Calculated properties

| Crystal | Space group | Method | Result |
|---|---|---|---|
| orthorhombic BaSr2 | No. 71 | r2SCAN | elastic tensor component C11 23.2 GPa; elastic tensor component C12 8.2 GPa; elastic tensor component C13 -0.8 GPa; elastic tensor component C22 13.9 GPa; elastic tensor component C23 9.4 GPa; elastic tensor component C33 22.4 GPa |
| alpha-MnMoO4-type CrVO4 | - | r2SCAN+U | elastic tensor component C46 6.8 GPa |
| monoclinic CaTeO4 | No. 13 | r2SCAN | elastic tensor component C11 182 GPa; elastic tensor component C12 85.1 GPa; elastic tensor component C13 88.9 GPa; elastic tensor component C22 140 GPa; elastic tensor component C23 53.7 GPa; elastic tensor component C33 229 GPa |
| Ba5SrAu5 | C2/m | r2SCAN | elastic tensor component C11 43.7 GPa; elastic tensor component C12 11.1 GPa; elastic tensor component C13 20.3 GPa; elastic tensor component C22 59.2 GPa; elastic tensor component C23 10.7 GPa; elastic tensor component C33 43.2 GPa |
| tetragonal Ti4CoBi2 | No. 140 | r2SCAN | elastic tensor component C11 157 GPa; elastic tensor component C12 37.0 GPa; elastic tensor component C13 50.4 GPa; elastic tensor component C33 197 GPa; elastic tensor component C44 49.6 GPa; elastic tensor component C66 53.8 GPa |
| monoclinic Sr5Sn4 | No. 12 | r2SCAN | elastic tensor component C46 0.4 GPa |
| triclinic Sr4Nb2O9 | No. 2 | r2SCAN | elastic tensor component C11 166 GPa; elastic tensor component C12 93.4 GPa; elastic tensor component C13 79.0 GPa; elastic tensor component C22 178 GPa; elastic tensor component C23 90.5 GPa; elastic tensor component C33 192 GPa |
| hexagonal CaAl2O4 | - | r2SCAN | elastic tensor component C11 176 GPa; elastic tensor component C12 83.4 GPa; elastic tensor component C13 40.1 GPa; elastic tensor component C33 116 GPa; elastic tensor component C44 43.1 GPa |
| monoclinic Rb2Ag4S3 | No. 12 | r2SCAN | elastic tensor component C11 50.3 GPa; elastic tensor component C12 26.7 GPa; elastic tensor component C13 25.4 GPa; elastic tensor component C22 70.1 GPa; elastic tensor component C23 23.3 GPa; elastic tensor component C33 57.9 GPa |
| tetragonal Ba2Au3Sn4As | No. 115 | r2SCAN | elastic tensor component C11 85.2 GPa; elastic tensor component C12 49.2 GPa; elastic tensor component C13 49.6 GPa; elastic tensor component C33 91.1 GPa; elastic tensor component C44 27.9 GPa; elastic tensor component C66 18.1 GPa |
| triclinic C20H16Cu2N4O21V8 | No. 2 | r2SCAN+rVV10 | elastic tensor component C11 51.5 GPa; elastic tensor component C12 14.4 GPa; elastic tensor component C13 14.6 GPa; elastic tensor component C22 31.7 GPa; elastic tensor component C23 11.3 GPa; elastic tensor component C33 71.3 GPa |
| Zr2Mn2C3 | C2/m | r2SCAN | elastic tensor component C44 124 GPa; elastic tensor component C55 92.5 GPa; elastic tensor component C66 166 GPa; elastic tensor component C15 11.7 GPa; elastic tensor component C25 -19.0 GPa; elastic tensor component C35 -10.1 GPa |
| orthorhombic Rb2CuTaS4 | No. 70 | r2SCAN+rVV10 | elastic tensor component C11 87.0 GPa; elastic tensor component C12 15.8 GPa; elastic tensor component C13 11.1 GPa; elastic tensor component C22 31.1 GPa; elastic tensor component C23 11.6 GPa; elastic tensor component C33 33.7 GPa |
| monoclinic Au2P7 | No. 12 | r2SCAN | elastic tensor component C44 36.7 GPa; elastic tensor component C55 47.4 GPa; elastic tensor component C66 43.3 GPa; elastic tensor component C15 22.7 GPa; elastic tensor component C25 -10.5 GPa; elastic tensor component C35 25.6 GPa |
| tetragonal Sr2Ag3Ga4Al | No. 115 | r2SCAN | elastic tensor component C11 103 GPa; elastic tensor component C12 27.8 GPa; elastic tensor component C13 52.6 GPa; elastic tensor component C33 95.3 GPa; elastic tensor component C44 30.5 GPa; elastic tensor component C66 22.4 GPa |
| trigonal NiAu2Sb6 | No. 162 | r2SCAN+rVV10 | elastic tensor component C11 134 GPa; elastic tensor component C12 57.5 GPa; elastic tensor component C13 65.1 GPa; elastic tensor component C33 110 GPa; elastic tensor component C44 46.1 GPa; elastic tensor component C15 -12.5 GPa |
| monoclinic Sr2Fe2Ge2C | No. 12 | r2SCAN | elastic tensor component C46 5.6 GPa |
| triclinic La3Y2In | No. 2 | r2SCAN | elastic tensor component C45 -2.9 GPa; elastic tensor component C46 -0.8 GPa; elastic tensor component C56 -0.2 GPa |
| S | P3221 | r2SCAN+rVV10 | elastic tensor component C11 20.1 GPa; elastic tensor component C12 6.4 GPa; elastic tensor component C13 6.2 GPa; elastic tensor component C33 141 GPa; elastic tensor component C44 7.8 GPa; elastic tensor component C14 -3.4 GPa |
| bayerite Al(OH)3 | No. 14 | r2SCAN+rVV10 | elastic tensor component C46 -9.6 GPa |
| monoclinic BaZrGe2O7 | No. 5 | r2SCAN | elastic tensor component C44 77.5 GPa; elastic tensor component C55 72.0 GPa; elastic tensor component C66 41.5 GPa; elastic tensor component C15 -1.3 GPa; elastic tensor component C25 36.7 GPa; elastic tensor component C35 18.3 GPa |
| orthorhombic YSc2Cu | No. 63 | r2SCAN | elastic tensor component C44 21.8 GPa; elastic tensor component C55 38.7 GPa; elastic tensor component C66 41.6 GPa |
| orthorhombic La6MgAg5 | No. 71 | r2SCAN | elastic tensor component C11 76.1 GPa; elastic tensor component C12 44.4 GPa; elastic tensor component C13 30.3 GPa; elastic tensor component C22 65.8 GPa; elastic tensor component C23 43.4 GPa; elastic tensor component C33 76.6 GPa |
| monoclinic C6O2F4 | No. 14 | r2SCAN+rVV10 | elastic tensor component C11 20.8 GPa; elastic tensor component C12 10.4 GPa; elastic tensor component C13 11.5 GPa; elastic tensor component C22 25.2 GPa; elastic tensor component C23 11.3 GPa; elastic tensor component C33 22.1 GPa |